With rev-vdW-DF2//r²SCAN+rVV10, we obtain for the reaction H(g) → H(surface) on clean Ir(100) surface after uptake of 6.8 H atoms/nm² (simulation cell with a 1.18 nm² cross-section parallel to the surface) (remark: r2SCAN+rVV10 missed its lab check) an average reaction energy from zero to this coverage of -3.08 eV.
With ωB97M-V//ωB97X-D3(BJ), we obtain for the gas-phase fragmentation pathway [HI]⁺ → [H]⁺ + I (remark: not checked against measurements) a dissociation energy at 0 K of 6.17 eV.
With DLPNO-CCSD(T)/CBS//B3LYP-D4 plus ωB97M-V/SMD solvation, we obtain for the reaction SiH(SiH3)(OH)-SiH3 + F⁻ (Si-Si cleavage, aqueous, Si cluster model) (extra explicit waters: 3, etchant: 1 M, mechanism: associative) (remark: this method missed its lab check; rough, as its top isn't a saddle) a largest free energy barrier at 25 °C measured from the reactants or any preceding minimum of 63.8 kJ mol⁻¹ and a log10 k (Eyring, per bond, k in s⁻¹, 25 °C, 1 M etchant) of 1.6.
Calculations on the breakup of a free Rh(PF3) molecule into atomic rhodium and PF3⁻ on electron capture with B2GP-PLYP-D3(BJ)//ωB97X-D3(BJ) (remark: not checked against measurements; a ground state's spin is unsure; an atom's spin-orbit lowering may be too small) yield a reaction threshold energy from thermochemistry at 0 K of 2.72 eV.
With r²SCAN-D4//ωB97X-D3(BJ), we obtain for the gas-phase dissociative electron attachment e⁻ + IrMeCl → IrCl⁻ + CH3 (remark: not checked against measurements; a ground state's spin is unsure) a reaction threshold energy from thermochemistry at 0 K of 0.68 eV.
With DFT-PBEsol, we obtain for carbon atoms inserted at random interstitial positions in ruthenium monoaluminide (Pm-3m) (concentration of 6.1 per 100 host sites) a shortest C–C distance of 3.07 Å, a minimum C–Al nearest-neighbor distance of 1.89 Å, a minimum C–Ru nearest-neighbor distance of 1.94 Å, a shortest Al–Al distance of 2.39 Å, a minimum Al–Ru nearest-neighbor distance of 2.39 Å and a shortest Ru–Ru distance of 2.81 Å.
With HSE06 on r²SCAN geometries, we obtain for an O atom (bonded to 1 Ga and 2 Zn; 1.80 Å from the defect) at interstitial H (charge +1; as a hydroxyl; nearest metals Ga at 2.5 Å, Zn at 2.6 Å, Zn at 2.7 Å, In at 2.7 Å and Zn at 3.1 Å) in amorphous InGaZnO4 (remark: such values missed their lab check; a learned potential made the glass) a ¹⁷O NMR quadrupolar coupling parameter C_Q of -2.57 MHz.
Calculations on a Cr interstitial defect in tetraboron carbide (Cm) with DD-RSH-CAM (remark: a lower state may be missing; less sure for a partly filled d or f shell; a charge may not be stable; this method missed its lab check) yield a (3+/2+) level relative to the valence band maximum of 0.02 eV, a (3+/2+) level's depth below the conduction band minimum of 4.00 eV, a (1−/2−) level relative to the valence band maximum of 3.84 eV, a (1−/2−) level's depth below the conduction band minimum of 0.17 eV, a (2−/3−) level relative to the valence band maximum of 3.93 eV and a (2−/3−) level's depth below the conduction band minimum of 0.09 eV.